Calculated properties

bilayer Ruddlesden–Popper La327 in Cmcm, #63 by HSE06 hybrid DFT => calculated single-spin-channel band gap 4.17 eV